crystal  space group  case  theory  remark  average magnitude of the atomic magnetic moments [μ_B]  highest absolute value of the atom-resolved magnetic moments mi [μ_B]
Ni3Al  Pm-3m  randomly placed Al vacancies, 5.8 per 100 lattice sites, or 23% of the Al sites, begun with parallel moments  GGA-PBEsol  any ferromagnetism of this host is weak, and may not be real  0.28  0.69